Simulation summary

ordered Mg0.25Cd0.75S0.75Se0.25 [Cm]
functional: GGA-PBEsol
bulk elastic modulus: 57 GPa